Simulation summary

Crystal; Case; Functional; Remark; Result
(111)-oriented germanium in which every top surface atom carries one H atom; etch step (*Ge)SiH2Cl + HF(g) → *GeH + SiH2ClF(g) (HF breaking the last Si-Ge back bond), 1.25 nm² cell; HSE06-D3(BJ)//r2SCAN+rVV10; r2SCAN+rVV10 missed its lab check on barriers; "activation barrier (from the adsorbed state) 1.65 eV; transition-state energy (relative to the separated reactants) 1.43 eV; reverse barrier (from the adsorbed products) 2.37 eV"
α-cristobalite SiO2(101) surface with 4.9 single silanol groups/nm²; reaction O-H* + Si(OEt)4 + MeNH2 → O-Si(OEt)3* + EtOH + MeNH2 (first ligand exchange), 1.63 nm² cell; HSE06-D3(BJ)//r2SCAN+rVV10 with a ωB97M-V cluster correction; r2SCAN+rVV10 missed its lab check on barriers; "activation barrier (from the adsorbed state) 0.75 eV; transition-state energy (relative to the separated reactants) -1.39 eV; reverse barrier (from the adsorbed products) 1.06 eV; overall barrier (largest rise from any state to a later one, desorption included) 1.57 eV"